Simulation summary

With r2SCAN ΔSCF on r2SCAN+rVV10 geometries, we obtain for an O atom (in a molecule with no bond to the surface; bonded to H and C; accepting an H bond from O, donating an H bond to O) of intact adsorbed BuOH on SiO<sub>2</sub>(101) (α-cristobalite, OSiMe3: 2.4 nm⁻², OH: 2.4 nm⁻²) (surface coverage 0.61 nm⁻²) (remark: its lab check passed, but had no case like this; one of several forms of this termination) a core-level O 1s binding energy (from the vacuum level of the adsorbate-free surface, calibrated to one measured line) of 537.46 eV, a core-level O 1s binding-energy shift (relative to the substrate's own line) of 0.20 eV, an initial-state part of the O 1s shift (relative to the substrate's own line) of 0.05 eV and a final-state (screening) part of the O 1s shift (relative to the substrate's own line) of 0.15 eV.
With PBEsol ΔSCF on r2SCAN+rVV10 geometries, we obtain for a surface O atom (bonded to Hf, and to Ga of the adsorbate; 0.1 Å above the adsorbate-free surface's top heavy atom) beside the adsorbed product of the step O-H* + O-Ga(OH)2* → (O)2Ga(OH)* + H2O (earlier: GaMe3 binds at O-H and loses Me as CH4, then H2O replaces the grafted group's Me with OH, releasing CH4 (twice)) on monoclinic HfO<sub>2</sub>(-111) hydroxylated to 2.3 bridged and 2.3 terminal OH groups/nm² (surface coverage 0.76 nm⁻²) (remark: its lab check passed, but had no case like this; the product may have lower forms) a core-level O 1s binding energy (from the vacuum level of the adsorbate-free surface, calibrated to one measured line) of 535.09 eV and a core-level O 1s binding-energy shift (relative to the substrate's own line) of -0.25 eV.